First-principles data

When ordered Ge1.5Si1.5N4 (space group R-3m, #166) is calculated with PBEsol, the bulk modulus B is 272 GPa.
When CdZnW2O8 (space group P2) is calculated with PET-OMat-S (machine-learned potential), the bulk modulus B is 122 GPa.